Computed values

With DFT (r2SCAN), we obtain for CdSnO3 (R-3) (R-3 order with 62% unlike pairs) an enthalpy of formation of -1.50 eV/atom. With SCAN+rVV10, we obtain for HfMo2Se2Te4 (P3m1) (remark: doubtful: it includes the strain energy of another functional's geometry) an enthalpy of formation of -0.56 eV/atom. With r2SCAN+D3(BJ), we obtain for ZrNiSn (Cmcm) an enthalpy of formation of -0.43 eV/atom. With hybrid DFT (HSE06), we obtain for GaCdBi2 (Fm-3m) an enthalpy of formation of 0.14 eV/atom. With SevenNet-0+D3(BJ) (machine-learned potential), we obtain for silver tetrachlorogallate (P-1) an enthalpy of formation of -1.05 eV/atom. With TPSS, we obtain for CoNiAs (F-43m) (remark: doubtful: it includes the strain energy of another functional's geometry) an enthalpy of formation of -0.10 eV/atom. Calculations on C12H12Cl4N2Pt (P-1) with HSE06+D3(BJ) (remark: doubtful: it includes the strain energy of another functional's geometry) yield an enthalpy of formation of -0.20 eV/atom. Calculations on Bi2S2Se (R-3m) with rev-vdW-DF2 yield an enthalpy of formation of -0.42 eV/atom.